First-principles data

When a (100)-oriented surface of tetragonal Zr2PtGe2 (P4/mbm, No. 127) (9.8 Å thin film) is calculated with HISS, the density of states within about 0.2 eV of the Fermi level is 0.369 states/eV per atom.
When a (11-20)-oriented surface of rhombohedral ZrV3C4 (R-3m, No. 166) (4.5 Å thin film) is calculated with r2SCAN+SOC, the density of states within about 0.2 eV of the Fermi level is 0.492 states/eV per atom.
We ran LDA on YSc2Te4 (C2/m) and found that its density of states within about 0.2 eV of the Fermi level is 0.522 states/eV per atom.
We ran BEEF-vdW on the (10-10) surface of URuGa (P-62m) (17.4 Å film) and found that its density of states within about 0.2 eV of the Fermi level is 1.550 states/eV per atom, its spin polarisation near the Fermi level is 49.35 % and its largest spin moment on one atom is 2.071 μB.
When the (10-10) surface of Pd5Sn (R32) (4.2 Å film) is calculated with r2SCAN, the density of states within about 0.2 eV of the Fermi level is 0.977 states/eV per atom.
When a (100)-oriented film of YRh2Ga2 (slab thickness of about 8 Å, indexed in the ordered cell, Ga atoms nearest the surface replaced with Ge) is calculated with WC, the density of states within about 0.2 eV of the Fermi level is 0.655 states/eV per atom.
When the (0001) surface of RhCu2 (P-3m1) (18.8 Å film) is calculated with SCAN, the density of states within about 0.2 eV of the Fermi level is 0.853 states/eV per atom.
We ran r2SCAN+D3(BJ) on the (110) surface of MoRh4Pt4 (I4/mmm) (11.5 Å film) and found that its density of states within about 0.2 eV of the Fermi level is 0.987 states/eV per atom.
We ran r2SCAN+rVV10 on a (100)-oriented surface of tetragonal WCoPt2 (I4/mmm, No. 139) (5.7 Å thin film) (remark: doubtful) and found that its density of states within about 0.2 eV of the Fermi level is 0.527 states/eV per atom and its spin polarisation near the Fermi level is -15.28 %.
When the (100) surface of LaPdZn2Si (Imm2) (8.5 Å film) is calculated with r2SCAN+SOC, the density of states within about 0.2 eV of the Fermi level is 0.444 states/eV per atom.
We ran LDA on trigonal RhCo (P-3m1, No. 164) and found that its density of states within about 0.2 eV of the Fermi level is 1.368 states/eV per atom, its spin polarisation near the Fermi level is -18.20 % and its largest spin moment on one atom is 1.613 μB.
When the (001) surface of Ca5Pt2 (C2/c) (11.2 Å film) is calculated with vdW-DF3-opt1, the density of states within about 0.2 eV of the Fermi level is 0.495 states/eV per atom.
We ran PBEsol on a (110)-oriented surface of tetragonal TiAu2Al (P4/mmm, No. 123) (4.3 Å thin film) (remark: doubtful) and found that its density of states within about 0.2 eV of the Fermi level is 0.693 states/eV per atom and its spin polarisation near the Fermi level is -0.23 %.
We ran HISS on the (001) surface of CoGa2 (Cmcm) (12.1 Å film) and found that its density of states within about 0.2 eV of the Fermi level is 0.290 states/eV per atom.
We ran PBEsol on a (110)-oriented surface of monoclinic SnSeTe (C2/m, No. 12) (7.6 Å thin film) and found that its density of states within about 0.2 eV of the Fermi level is 0.466 states/eV per atom.
When tetragonal SrCu2As2 (P4/nmm, No. 129) is calculated with LDA, the density of states within about 0.2 eV of the Fermi level is 0.352 states/eV per atom.